NiPrB2 (space group Amm2) (with the lattice vectors of PrNiC2) was studied in GGA-PBEsol, where its DOS within ~0.2 eV of EF equals 2.203 states/eV per atom, its average Fermi velocity equals 0.692 10⁵ m/s, its near-EF spin polarization equals 61.26 % and its maximum spin magnetic moment on a single atom equals 1.573 μ_B.
Within r2SCAN+rVV10, IrNiSn4 (space group P4/mmm) is found to have a DOS within ~0.2 eV of EF of 0.282 states/eV per atom.
MnPtNi4 (space group Cmmm) was studied in AM05, where its DOS within ~0.2 eV of EF equals 1.138 states/eV per atom, its near-EF spin polarization equals -44.78 % and its maximum spin magnetic moment on a single atom equals 3.352 μ_B.
MnCo4Cd2In (space group Pmmm) (on the lattice of MnCo4Al2In) was studied in r²SCAN, where its DOS within ~0.2 eV of EF equals 0.485 states/eV per atom, its near-EF spin polarization equals -27.72 % and its maximum spin magnetic moment on a single atom equals 3.356 μ_B.